First-principles data

Calculations on SrHfF6 (strontium hafnium fluoride) (space group Fm-3m, #225) with PBEsol yield a static dielectric constant ε0 of 5.
Calculations on Zn5Se2S2Te (space group Imm2, #44) with r2SCAN yield a static dielectric constant ε0 of 10.